First-principles data

As dangling bond (back-bonded to two Ga and one In) with added H near the Al2O3/In0.5Ga0.5As(110) interface, distance into In0.5Ga0.5As from interface 1: 0.6 Å (upper (110) face of In0.5Ga0.5As, Al2O3 overlayer)
functional: DFT (r2SCAN)
remark: one site in one model; the defect moves or rebonds away from this site; a lower structure may be missing; not checked against measurements
passivation reaction energy (negative if exothermic) exchanging atoms with H2 molecules (Fermi level at mid-gap of In0.5Ga0.5As): 0.54 eV

SiO2 on Si0.75Ge0.25(110) strained to Si, Si dangling bond (backed by three Si, a centre of the Pb family) with added H near the interface, 0.8 Å into the Si0.75Ge0.25 from interface 2
functional: HISS
remark: one site in one model; a lower structure may be missing; the same calculation in HSE06 missed its lab check
passivation reaction energy (negative if exothermic) exchanging atoms with H2 molecules (Fermi level at mid-gap of Si0.75Ge0.25): -1.16 eV

H-decorated •Si≡Si_3 center in the near-interface region of a HfO2/Si(001) stack, distance from interface 1 0.6 Å, within Si, upper (001) face adjoining HfO2
functional: DFT (r2SCAN)
remark: one site in one model; a lower structure may be missing; the same calculation in HSE06 missed its lab check
passivation reaction energy (negative if exothermic) exchanging atoms with H2 molecules (Fermi level at mid-gap of Si): -0.96 eV

a regular Si-Si bond with added 2 H near the interface of nitrided SiO2 on Si(001), 1.2 Å into the Si from interface 1
functional: DFT (r2SCAN)
remark: one site in one model; not checked against measurements
passivation reaction energy (negative if exothermic) exchanging atoms with H2 molecules (Fermi level at mid-gap of Si): -0.23 eV

defect complex of W_Ga and H near the interface of amorphous HfO2 on amorphous InGa3Zn2O8, 4.0 Å from interface 1 on the amorphous InGa3Zn2O8 side
functional: HISS
remark: one site in one model; includes a wider rearrangement of the stack; not checked against measurements
passivation reaction energy (negative if exothermic) exchanging atoms with H2 molecules (Fermi level at mid-gap of amorphous InGa3Zn2O8): -2.27 eV

a Si dangling bond (backed by three C) with added H near the interface of SiO2 on the polar faces of 4H-SiC (model 3), 0.7 Å into the 4H-SiC from interface 1, the Si face, (0001), of 4H-SiC against SiO2
functional: hybrid DFT (HSE06)
remark: one site in one model; a lower structure may be missing; this method missed its lab check
passivation reaction energy (negative if exothermic) exchanging atoms with H2 molecules (Fermi level at mid-gap of 4H-SiC): -1.61 eV

defect complex of W_Ga and H near the interface of amorphous Al2O3 on amorphous InGa3Zn2O8, 6.3 Å from interface 1 on the amorphous InGa3Zn2O8 side
functional: HISS
remark: one site in one model; includes a wider rearrangement of the stack; an unsure charge correction; not checked against measurements
passivation reaction energy (negative if exothermic) exchanging atoms with H2 molecules (Fermi level at mid-gap of amorphous InGa3Zn2O8): -3.17 eV

O vacancy with added H near the amorphous HfO2/amorphous InGaZn4O7 interface, 1.8 Å from interface 1 on the amorphous HfO2 side
functional: DFT (r2SCAN)
remark: one site in one model; the defect moves or rebonds away from this site; a lower structure may be missing; the passivant doesn't stay bonded at the defect; not checked against measurements
passivation reaction energy (negative if exothermic) exchanging atoms with H2 molecules (Fermi level at mid-gap of amorphous InGaZn4O7): -1.48 eV

near-interfacial V_O defect containing 2 added H atoms, a-Al2O3 on a-In3GaZn2O8, 5.2 Å from interface 1 on the amorphous Al2O3 side
functional: hybrid DFT (HSE06)
remark: one site in one model; a nearby site is lower; a lower state of another sort isn't counted; a lower structure may be missing; the passivant doesn't stay bonded at the defect; not checked against measurements
passivation reaction energy (negative if exothermic) exchanging atoms with H2 molecules (Fermi level at mid-gap of amorphous In3GaZn2O8): -1.93 eV

O vacancy with added H near the amorphous HfO2/amorphous In3GaZn2O8 interface, 1.2 Å from interface 1 on the amorphous In3GaZn2O8 side
functional: DFT (r2SCAN)
remark: one site in one model; the defect moves or rebonds away from this site; a lower structure may be missing; the passivant doesn't stay bonded at the defect; not checked against measurements
passivation reaction energy (negative if exothermic) exchanging atoms with H2 molecules (Fermi level at mid-gap of amorphous In3GaZn2O8): 0.27 eV

Ge_In + H near the a-Al2O3/bixbyite-In2O3(001) interface, 3.7 Å from interface 1, on the bixbyite In2O3 side
functional: hybrid DFT (HSE06)
remark: one site in one model; not checked against measurements
passivation reaction energy (negative if exothermic) exchanging atoms with H2 molecules (Fermi level at mid-gap of bixbyite In2O3): -1.18 eV

dangling bond on twofold Hf-coordinated O with H added near the interface between amorphous HfO2 and a WSe2 monolayer, 1.1 Å from interface 1 on the amorphous HfO2 side
functional: HSE06+D3(BJ)
remark: one site in one model; a lower structure may be missing; not checked against measurements
passivation reaction energy (negative if exothermic) exchanging atoms with H2 molecules (Fermi level at mid-gap of monolayer WSe2): -0.81 eV

N dangling bond (backed by two Si) with added H near the interface of SiO2 on Si3N4, 3.7 Å from interface 2 on the amorphous Si3N4 side
functional: DFT (r2SCAN)
remark: one site in one model; a lower structure may be missing; not checked against measurements
passivation reaction energy (negative if exothermic) exchanging atoms with H2 molecules (Fermi level at mid-gap of amorphous Si3N4): -1.40 eV

an O vacancy with added H near the interface of amorphous HfO2 on amorphous In2O3, 6.5 Å into the amorphous In2O3 from interface 1
functional: DFT (r2SCAN)
remark: one site in one model; a lower structure may be missing; the passivant doesn't stay bonded at the defect; a nearby site is lower; a lower state of another sort isn't counted; its depth differs with its charge; not checked against measurements
passivation reaction energy (negative if exothermic) exchanging atoms with H2 molecules (Fermi level at mid-gap of amorphous In2O3): -2.10 eV

Si dangling bond (backed by two Si and one Ge) with added H near the interface of HfO2/SiO2 on Si0.5Ge0.5(001) strained to Si, distance into Si0.5Ge0.5 from interface 1: 0.6 Å (upper (001) face of Si0.5Ge0.5, SiO2 overlayer)
functional: HISS
remark: one site in one model; a lower structure may be missing; the same calculation in HSE06 missed its lab check
passivation reaction energy (negative if exothermic) exchanging atoms with H2 molecules (Fermi level at mid-gap of Si0.5Ge0.5): -1.25 eV

an O vacancy with added H near the interface of amorphous Al2O3 on amorphous InGaZnO4, 0.2 Å into the amorphous InGaZnO4 from interface 1
functional: HISS
remark: one site in one model; a lower structure may be missing; the passivant doesn't stay bonded at the defect; its depth differs with its charge; not checked against measurements
passivation reaction energy (negative if exothermic) exchanging atoms with H2 molecules (Fermi level at mid-gap of amorphous InGaZnO4): -1.99 eV

As dangling bond (backed by three Ga) with added H near the interface of HfO2 on GaAs(110), distance into GaAs from interface 1: 0.9 Å (upper (110) face of GaAs, HfO2 overlayer)
functional: DFT (r2SCAN)
remark: one site in one model; a lower structure may be missing; not checked against measurements
passivation reaction energy (negative if exothermic) exchanging atoms with H2 molecules (Fermi level at mid-gap of GaAs): 0.52 eV

an O vacancy with added H near the interface of amorphous SiO2 on amorphous InGaZnO4, 2.2 Å into the amorphous InGaZnO4 from interface 1
functional: DFT (r2SCAN)
remark: one site in one model; a lower structure may be missing; the passivant doesn't stay bonded at the defect; includes a wider rearrangement of the stack; its depth differs with its charge; not checked against measurements
passivation reaction energy (negative if exothermic) exchanging atoms with H2 molecules (Fermi level at mid-gap of amorphous InGaZnO4): -1.77 eV

Si4O5N2 on a Si(001) substrate, Si dangling bond (backed by three Si, a model of the Pb1 centre) with added H near the interface, 1.1 Å from interface 2 on the Si side
functional: HISS
remark: one site in one model; a lower structure may be missing; the same calculation in HSE06 missed its lab check
passivation reaction energy (negative if exothermic) exchanging atoms with H2 molecules (Fermi level at mid-gap of Si): -1.14 eV

N dangling bond (backed by two Ga and one Al) with added H near the interface of SiO2 on the polar faces of Al0.25Ga0.75N, d = 1.1 Å into Al0.25Ga0.75N, interface 2: N-polar Al0.25Ga0.75N(000-1)/SiO2
functional: DFT (r2SCAN)
remark: one site in one model; a lower structure may be missing; not checked against measurements
passivation reaction energy (negative if exothermic) exchanging atoms with H2 molecules (Fermi level at mid-gap of Al0.25Ga0.75N): -2.36 eV

Si vacancy with added H near the interface of HfO2/SiO2 on Si0.75Ge0.25(001) strained to Si, distance into Si0.75Ge0.25 from interface 1: 3.1 Å (upper (001) face of Si0.75Ge0.25, SiO2 overlayer)
functional: DFT (r2SCAN)
remark: one site in one model; the defect moves or rebonds away from this site; an unsure charge correction; not checked against measurements
passivation reaction energy (negative if exothermic) exchanging atoms with H2 molecules (Fermi level at mid-gap of Si0.75Ge0.25): 3.23 eV

regular Sn-Al bond with added H near the interface of amorphous Al2O3 on SnO(001), d_int = 0.7 Å (in SnO, from interface #1)
functional: HISS
remark: one site in one model; the passivant doesn't stay bonded at the defect; the defect moves or rebonds away from this site; not checked against measurements
passivation reaction energy (negative if exothermic) exchanging atoms with H2 molecules (Fermi level at mid-gap of SnO): 0.13 eV

O vacancy with added H near the amorphous Al2O3/amorphous InGaZn4O7 interface, 1.0 Å from interface 1 on the amorphous InGaZn4O7 side
functional: hybrid DFT (HSE06)
remark: one site in one model; a lower structure may be missing; the passivant doesn't stay bonded at the defect; includes a wider rearrangement of the stack; its depth differs with its charge; not checked against measurements
passivation reaction energy (negative if exothermic) exchanging atoms with H2 molecules (Fermi level at mid-gap of amorphous InGaZn4O7): -1.20 eV

Si dangling bond (backed by two Si and one O) with added H near the interface of La-doped HfO2/SiO2 on Si(001), 0.4 Å from the bottom SiO2/Si(001) interface (interface 4), on the Si side
functional: DFT (r2SCAN)
remark: one site in one model; a lower structure may be missing; the same calculation in HSE06 missed its lab check
passivation reaction energy (negative if exothermic) exchanging atoms with H2 molecules (Fermi level at mid-gap of Si): -1.33 eV